Relaxed structures from a DFT study of Zn on Si's site near the interface of amorphous SiO2 on amorphous InGaZnO4 (model 2)

They can include metastable forms and reference structures, such as a clean host or a free molecule. Learned potentials proposed many of the starting structures, and made any amorphous part.

A periodic cell (Ga40In40O300Si69Zn41, charge -2), relaxed in HSE06:
490
Lattice="11 11 0 -11 11 0 0 0 26.7144" pbc="T T T"
In -2.615 5.657 0.025
In -0.002 9.029 0.048
In -2.673 16.66 0.017
O -7.441 9.092 0.141
O 3.528 9.061 0.121
O -4.058 12.381 0.085
In 0.008 20.067 0.103
Zn -1.996 12.138 0.179
Zn 9.008 12.155 0.231
O 6.944 12.401 0.154
O -3.768 3.889 0.539
O -3.782 14.865 0.503
Zn -0.273 3.502 0.644
Zn -0.298 14.504 0.617
O 6.711 6.838 0.739
O -4.234 6.861 0.714
O -4.183 9.421 0.911
O 6.825 9.412 0.912
Zn -5.136 11.076 0.895
Zn 5.874 11.065 0.914
O -1.245 10.553 0.965
O 9.734 10.563 1.024
Ga 2.549 10.528 1.102
Zn 2.674 7.573 1.213
Ga -8.441 10.534 1.163
Zn 2.708 18.595 1.234
O -1.208 7.86 1.339
O -1.183 18.886 1.393
Zn 2.353 2.57 1.74
O 3.975 6.276 1.724
O -1.514 13.382 1.731
Zn 2.336 13.587 1.718
O 4.003 17.279 1.713
O -1.495 2.4 1.8
O 1.467 9.182 1.81
O -6.748 11.037 1.827
O 4.237 11.018 1.8
O 1.495 20.17 1.854
O 0.974 15.079 2.027
O -1.954 16.33 2.035
O 0.998 4.08 2.061
O -1.928 5.33 2.058
In -2.478 9.238 2.248
O -9.35 11.863 2.22
O 1.643 11.867 2.153
Zn -0.265 6.537 2.318
In 8.517 9.24 2.285
Zn -0.252 17.525 2.319
Zn -0.439 11.755 2.41
Zn -0.438 0.755 2.455
In -3.1 3.433 2.603
In -5.222 6.664 2.569
In 5.742 6.66 2.598
In -3.105 14.428 2.569
O 1.505 6.842 2.947
O -7.482 14.351 2.998
O 3.508 14.354 2.977
O 1.522 17.826 2.96
In 2.855 5.27 3.198
In 2.89 16.282 3.207
O -3.511 7.647 3.445
O -4.388 13.03 3.4
O 6.606 13.036 3.418
O 7.473 7.643 3.457
Ga -6.426 10.281 3.503
Ga 4.561 10.277 3.484
O -2.059 10.821 3.52
O -4.227 5.081 3.638
Ga 1.642 8.596 3.633
O 8.923 10.819 3.567
O -4.236 16.075 3.638
O 3.537 8.773 3.738
Ga 1.647 19.586 3.662
In 0.083 3.622 3.847
Ga -2.483 5.99 3.801
O -7.455 8.777 3.756
O -4.631 10.198 3.792
O 6.355 10.203 3.784
In 0.098 14.634 3.839
Ga -2.494 16.983 3.783
Zn -6.189 13.407 4.038
Zn 4.8 13.412 4.027
O 0.161 12.654 4.219
O 0.148 1.651 4.263
Zn -9.086 11.835 4.302
Zn 1.913 11.83 4.251
O -1.844 4.07 4.394
O 4.446 6.271 4.429
O -0.912 6.711 4.415
Ga -3.62 11.671 4.41
Ga 7.362 11.674 4.437
O -1.843 15.051 4.359
O 4.464 17.28 4.42
O -0.912 17.684 4.4
O -7.129 11.633 4.54
O 3.857 11.636 4.513
O 0.928 10.016 4.616
O 0.923 21.01 4.639
O 1.544 4.667 5.098
Zn -4.099 8.683 5.117
Zn 6.884 8.688 5.122
Zn -0.903 11.105 5.134
O 1.552 15.661 5.094
Zn 10.083 11.11 5.166
Ga -5.256 16.154 5.324
Ga 5.749 16.157 5.322
Ga -7.268 7.728 5.467
Ga 3.719 7.727 5.466
O 1.791 7.794 5.55
O -2.37 12.342 5.639
O -6.428 14.674 5.607
O 4.566 14.681 5.587
O 1.798 18.786 5.558
O 8.615 12.35 5.668
O -5.953 9.017 5.99
O 5.029 9.022 5.983
Ga 2.775 3.65 6.146
In 0.254 6.356 6.115
O -4.353 6.732 6.131
O 6.634 6.73 6.139
O -2.669 9.569 6.092
O 8.305 9.571 6.115
Ga 2.777 14.644 6.146
In 0.254 17.356 6.107
O -4.823 11.973 6.27
O 6.16 11.972 6.271
O -8.664 12.847 6.277
O 2.357 12.837 6.285
In -1.982 3.253 6.404
O -3.952 4.231 6.406
In -1.981 14.249 6.375
O -3.943 15.231 6.395
Ga 1.103 9.498 6.465
In -6.666 11.059 6.544
In 4.304 11.076 6.535
Ga 1.1 20.502 6.48
O 0.007 10.994 6.912
O 0.002 21.994 6.936
O 3.961 17.694 7.042
O -1.449 5.321 7.098
O 3.95 6.705 7.051
O -1.448 16.315 7.079
Ga -3.258 5.802 7.317
O -8.296 9.894 7.281
O 2.697 9.897 7.284
Zn -3.136 11.397 7.282
Zn 7.849 11.394 7.303
Zn -4.841 13.706 7.271
Zn 6.159 13.703 7.282
Ga -3.258 16.799 7.313
Ga 0.881 1.519 7.416
O -0.143 3.036 7.407
O -0.125 8.345 7.443
Ga 0.886 12.514 7.407
O -0.135 14.033 7.372
O -0.131 19.343 7.444
Zn -5.437 7.742 7.505
Zn 5.555 7.751 7.503
Ga -1.945 8.845 7.575
Ga -1.952 19.845 7.588
O 2.811 4.144 7.903
O 2.814 15.141 7.901
O -2.945 13.291 8.12
O 8.042 13.289 8.143
O 1.048 6.114 8.176
O 1.044 17.107 8.169
O -2.792 7.407 8.335
O -2.783 18.394 8.335
Ga 2.95 5.98 8.382
Ga 2.949 16.978 8.372
Zn -0.058 4.541 8.637
O -6.595 11.628 8.609
O 4.402 11.629 8.61
Zn -0.08 15.54 8.603
O -2.629 10.129 8.772
O 8.364 10.123 8.793
Zn -7.678 13.532 8.886
Zn 3.321 13.527 8.883
O -5.6 14.088 9
O 5.399 14.089 9.012
O -3.831 5.279 9.058
O -5.587 8.749 9.06
O 5.418 8.751 9.064
O -9.355 12.481 9.09
O 1.638 12.484 9.087
O -3.832 16.273 9.052
Ga 0.642 7.835 9.231
In -7.459 9.715 9.192
In 3.544 9.714 9.195
Ga 0.635 18.829 9.232
O 2.544 18.748 9.545
O 2.548 7.753 9.565
Ga -2.401 2.711 9.822
O 4.142 5.771 9.833
Ga -2.317 6.204 9.82
Ga -2.399 13.707 9.802
O 4.15 16.775 9.817
Ga -2.323 17.2 9.823
Ga -5.364 15.673 9.911
Ga 5.641 15.676 9.92
O 0.483 9.59 10.037
Zn -1.187 10.587 10.025
Zn 9.806 10.585 10.045
O 0.474 20.583 10.041
O -1.528 4.408 10.139
O -1.523 15.402 10.124
O -1.045 1.521 10.179
O -0.708 7.102 10.225
O -1.042 12.521 10.172
O -0.711 18.095 10.233
In -3.977 8.988 10.29
In 7.012 8.985 10.314
In -5.71 12.382 10.411
In 5.288 12.379 10.414
Ga 0.684 2.002 10.54
Ga 0.683 12.998 10.543
O 1.036 3.81 10.872
O 3.696 13.649 10.856
O -7.295 13.667 10.857
O 1.035 14.796 10.902
O 3.457 10.55 11.082
O -7.554 10.556 11.073
O -3.641 13.162 11.084
O 7.353 13.175 11.108
Ga 3.663 18.075 11.149
Ga 3.659 7.076 11.175
O -3.159 7.157 11.17
O -3.168 18.148 11.177
O -4.919 10.657 11.265
O 6.082 10.665 11.28
O 8.692 9.746 11.535
O -2.3 9.751 11.507
Ga 2.735 3.923 11.687
In -9.473 10.104 11.749
In 1.533 10.107 11.749
Ga 2.733 14.896 11.695
O -5.06 15.759 11.726
O 5.93 15.769 11.742
Zn -0.432 4.675 11.931
O -5.751 7.875 11.886
O 5.253 7.881 11.901
Zn -0.442 15.661 11.93
O 0.9 1.098 12.111
O 0.909 12.104 12.12
In -1.369 7.97 12.248
O 2.991 5.676 12.287
O 2.653 8.257 12.303
O 2.983 16.666 12.253
In -1.386 18.948 12.255
O 2.651 19.244 12.275
In -3.406 11.397 12.44
In 7.589 11.409 12.452
Zn -4.062 14.405 12.66
Zn 6.933 14.416 12.685
O -0.248 6.331 12.82
In -4.341 6.446 12.772
In -6.67 9.63 12.77
In 4.329 9.631 12.799
O -0.261 17.307 12.829
In -4.359 17.427 12.779
Zn 1.453 7.007 13.22
Zn 1.425 18.031 13.189
O 0.258 9.1 13.284
O 0.257 20.056 13.282
O 2.555 3.424 13.437
O -4.789 12.836 13.45
O 6.175 12.856 13.479
O 2.617 14.411 13.462
O -2.904 15.722 13.538
O -0.688 3.462 13.602
O -2.937 4.746 13.58
O -0.655 14.441 13.629
O -2.884 7.633 13.803
O -8.603 10.448 13.803
O 2.407 10.494 13.807
O -2.872 18.563 13.828
In 0.927 2.11 13.898
O -2.062 11.602 13.871
O 8.932 11.682 13.87
In 0.968 13.099 13.914
O -5.447 10.506 14.136
O 5.582 10.5 14.156
In 3.462 16.087 14.282
In 3.424 5.017 14.364
O -5.745 6.243 14.409
O 5.252 6.161 14.41
Si 1.101 9.852 14.484
Si 1.085 20.832 14.482
Si -1.824 4.106 14.606
Si -1.831 15.069 14.59
Si -5.417 12.016 14.713
Si 5.607 12.007 14.745
O -10.879 11.041 14.992
O 0.143 11.061 15.029
O 2.143 6.479 15.1
O -6.853 12.629 15.112
O 2.14 17.482 15.073
Si -1.499 10.924 15.184
Si 9.485 10.947 15.161
O 4.158 12.556 15.221
O 8.935 9.454 15.344
Si -2.894 8.092 15.357
O -1.984 9.412 15.421
O -2.704 13.98 15.41
Si -2.866 19.069 15.367
O -2.667 3.019 15.469
O -7.037 8.242 15.588
O 4.005 8.201 15.56
O 1.627 2.443 15.716
O -1.109 5.03 15.739
Si 5.262 7.184 15.707
Si -5.741 7.278 15.694
O -4.474 8.24 15.732
O 1.412 8.884 15.72
O 1.665 13.488 15.747
O 1.366 19.869 15.736
O 6.568 8.096 15.795
O -1.164 15.973 15.777
O -4.444 12.141 16.013
O 6.591 12.155 16.029
Si 2.473 18.75 16.049
Si 2.505 7.755 16.061
Si 3.192 13.442 16.142
Si -7.859 13.345 16.158
O 3.913 15.01 16.159
O 3.791 3.949 16.257
O -2.374 7.085 16.465
O -1.87 11.747 16.509
O 9.152 11.742 16.509
Si -3.06 12.832 16.484
Si 7.979 12.84 16.511
O -2.16 18.187 16.497
O 5.035 6.182 16.939
O -5.927 6.275 16.948
Si -1.563 5.837 17.086
Si -1.641 16.792 17.1
Si 4.712 15.775 17.421
Si 4.57 4.74 17.522
O 2.571 7.564 17.63
O -7.803 12.62 17.563
O 2.511 18.483 17.617
O 3.227 12.99 17.673
O 6.03 14.979 17.773
O -5.137 14.874 17.867
O -2.813 16.029 17.899
O -2.583 4.967 17.986
O -0.424 6.411 18.041
O -3.084 13.403 17.985
O 7.932 13.359 18.029
O -0.49 17.122 18.183
O -10.244 11.619 18.413
O 0.781 11.905 18.402
Si -3.537 3.809 18.532
Si -3.665 14.805 18.522
Si -8.985 12.707 18.72
O 3.737 15.8 18.678
O 3.628 4.914 18.762
Si 2.083 12.831 18.796
O 1.459 3.138 18.913
Si 2.555 7.969 19.209
O -1.16 10.001 19.184
Si 2.56 18.901 19.187
O 1.477 14.248 19.27
O -1.132 20.704 19.295
O -8.036 9.423 19.439
O 2.968 9.531 19.414
Si 10.87 10.986 19.599
Si -0.133 11.207 19.559
Si -0.193 6.656 19.676
O 1.081 7.683 19.736
Si -0.161 17.51 19.732
O 1.132 18.461 19.772
O -8.094 12.016 19.916
O 3.657 7.154 20.016
O 2.947 12.13 19.969
O 3.673 18.043 19.965
O -3.69 3.824 20.127
O -3.661 14.815 20.127
Si 3.837 16.467 20.16
Si 3.806 5.552 20.283
O -1.393 7.63 20.265
O 9.903 12.035 20.387
O -1.047 12.298 20.367
O -0.11 5.333 20.478
Si -1.741 9.161 20.491
Si -8.456 10.589 20.514
Si 2.566 10.651 20.503
O 0.123 16.119 20.531
O -1.316 18.372 20.47
Zn 1.247 3.982 20.648
O 5.394 5.438 20.617
O 0.965 10.644 20.619
Si -1.711 19.939 20.633
O -10.042 10.418 20.673
Si 1.299 15.017 20.677
O 5.269 16.27 20.8
O -3.326 9.248 20.881
O 7.694 8.993 20.984
O 2.675 15.792 21.043
O 2.845 4.898 21.303
Si -4.521 15.52 21.321
Si 6.5 15.429 21.384
O 1.165 2.405 21.769
O -1.187 10.1 21.76
Si 9.425 11.522 21.849
Si -1.588 11.708 21.787
O 1.064 13.886 21.806
O 9.807 9.89 21.887
O -7.783 10.399 21.951
O 3.2 10.5 21.956
O 7.793 11.478 21.953
O -3.202 11.667 21.956
O -3.626 5.439 22.246
Si 7.256 9.96 22.24
Si -3.721 10.121 22.211
O -5.215 14.389 22.243
O -3.559 16.46 22.19
O 5.66 9.862 22.31
O 5.866 14.227 22.26
O -5.3 9.965 22.354
O -0.949 1.386 23.04
Si 4.406 10.584 22.998
Si -6.604 10.654 22.988
O -0.917 12.587 22.962
Si 0.547 2.095 23.144
Si 0.518 13.299 23.194
O -6.206 12.18 23.293
O -1.377 4.93 23.422
O -2.157 7.38 23.352
O 4.867 12.076 23.408
O -1.339 15.934 23.413
O -2.104 18.345 23.405
Si -2.7 5.854 23.496
Si -2.697 16.832 23.484
Si 5.306 13.604 23.614
Si -5.775 13.699 23.563
O 7.81 9.628 23.742
O -3.086 9.741 23.665
O 1.417 12.234 24.039
O -9.618 12.078 24.141
O 0.492 3.365 24.184
O -7.104 14.391 24.215
O 3.957 14.351 24.181
O 0.948 5.922 24.315
Si -2.095 8.651 24.345
O 3.899 9.855 24.338
O 0.561 14.511 24.252
O 0.945 17.04 24.307
O -7.046 9.968 24.383
Si -2.114 19.612 24.406
Si -0.189 4.773 24.467
Si -0.189 15.9 24.513
O -4.61 13.807 24.714
O 3.222 7.303 24.836
O -0.661 9.148 24.827
O 6.448 13.79 24.761
O 3.216 18.405 24.799
O -3.452 5.636 24.886
O -3.46 16.567 24.855
O -0.709 20.161 24.901
Si 2.047 6.334 25.408
Si 4.005 8.624 25.361
Si -6.974 8.701 25.365
Si 2.078 17.414 25.397
O -5.405 8.306 25.466
O 5.588 8.29 25.479
Si 1.183 1.243 25.717
Si 3.431 3.507 25.741
Si 1.219 12.292 25.657
Si 3.469 14.544 25.704
O -2.812 8.192 25.76
O -2.822 19.08 25.808
O 2.801 15.999 25.893
O -0.766 4.824 26.025
O 2.746 4.945 25.998
O -0.768 15.91 26.049
O -0.208 12.841 26.18
O -0.219 1.821 26.268
O 1.554 10.841 26.269
O -8.642 13.352 26.313
O 2.374 13.406 26.263
Si -4.676 13.845 26.329
O -9.5 10.797 26.376
Si 6.347 13.861 26.376
Si -4.221 8.209 26.525
O 1.3 7.143 26.598
Si 6.756 8.185 26.553
O 1.339 18.164 26.618
O -6.263 14.132 26.678
O 4.753 14.178 26.667
